Calculated properties

crystal & symmetry & system & method & intragranular κ$_{lat}$ along the a axis (grain size 100 nm) [W/m·K] & κ$_{L}$ along b in a single 100 nm grain [W/m·K] & c-axis κ$_{ph}$ within one 100 nm crystallite [W/m·K] \\
\hline
ZnGa2Se2S2 & C2 & at 300 K & r2SCAN meta-GGA & 4.3 & 5.5 & 4.3 \\